compound  symmetry  system  functional  remark  result
C2Hf2N3Nb3(100) surface  C2/m  slab thickness = 13.8 Å  r2SCAN+SOC  -  D(E) averaged from about 0.2 eV below to about 0.2 eV above E_F 0.433 states/eV per atom
TaSn2S4Se2  Cm  sheet, 1 layer  rVV10  -  D(E) averaged from about 0.2 eV below to about 0.2 eV above E_F 0.205 states/eV per atom
Ni7GaAs2  I4/mmm  (100) surface, 7.2 Å film  r2SCAN+rVV10  doubtful: the cells may differ in a second way, such as a distortion that only some of them made, so their differences needn't come from the stated change  D(E) averaged from about 0.2 eV below to about 0.2 eV above E_F 0.856 states/eV per atom
Ir3Sc4(0001) surface  R-3m  slab thickness = 7.3 Å  r2SCAN+SOC  -  D(E) averaged from about 0.2 eV below to about 0.2 eV above E_F 0.627 states/eV per atom
TiPdNiAu  I-4m2  (100) surface, 7.7 Å film  DFT-r2SCAN  -  D(E) averaged from about 0.2 eV below to about 0.2 eV above E_F 0.874 states/eV per atom
AsOY  Imm2  -  DFT-r2SCAN  -  D(E) averaged from about 0.2 eV below to about 0.2 eV above E_F 0.157 states/eV per atom
AgAu4Ga2La(11-20) surface  R-3m  slab thickness = 4.4 Å  r2SCAN+D4  doubtful  D(E) averaged from about 0.2 eV below to about 0.2 eV above E_F 0.650 states/eV per atom
Zr5NO2  C2/c  (100) surface, 10.1 Å film  DFT-HSE06  -  D(E) averaged from about 0.2 eV below to about 0.2 eV above E_F 0.625 states/eV per atom
C6Hf5Sc  -  (010)-cut slab, around 10 Å thick, {110} surface in the parent cubic setting, substitutional Zr on the outermost Hf sites  DFT-r2SCAN  -  D(E) averaged from about 0.2 eV below to about 0.2 eV above E_F 0.321 states/eV per atom
AuCu(110) surface  Pm-3m  slab thickness = 10.8 Å  DFT (LDA)  -  D(E) averaged from about 0.2 eV below to about 0.2 eV above E_F 0.341 states/eV per atom
MgAgCu2  I-4m2  (100) surface, 5.8 Å film  DFT (LDA)  -  D(E) averaged from about 0.2 eV below to about 0.2 eV above E_F 0.348 states/eV per atom
C3Ta2Ti2  C2/m  -  DFT-PBEsol  -  D(E) averaged from about 0.2 eV below to about 0.2 eV above E_F 0.314 states/eV per atom; Voigt–Reuss–Hill shear modulus 150.1 GPa; VRH Young's modulus 371.5 GPa; Poisson's ratio from the Hill-averaged bulk and shear moduli 0.238; v_L (polycrystal) 6.635 km s⁻¹; polycrystalline transverse sound velocity 3.892 km s⁻¹
CaGaIr2Si(100) surface  P4/nmm  slab thickness = 4.1 Å  DFT (LDA)  doubtful  D(E) averaged from about 0.2 eV below to about 0.2 eV above E_F 0.497 states/eV per atom
CoNi2Zn(11-20) surface  R-3m  slab thickness = 7.5 Å  DFT-PBEsol  -  D(E) averaged from about 0.2 eV below to about 0.2 eV above E_F 1.176 states/eV per atom; spin polarisation near the Fermi level -64.84 %; max. atomic spin moment m_s 1.911 μB
Mg3SnZn2(110) surface  P4/mmm  slab thickness = 11.7 Å  DFT (LDA)  -  D(E) averaged from about 0.2 eV below to about 0.2 eV above E_F 0.385 states/eV per atom
C3Hf2Mo2(001) surface  C2/m  slab thickness = 10.4 Å  DFT-r2SCAN  -  D(E) averaged from about 0.2 eV below to about 0.2 eV above E_F 0.532 states/eV per atom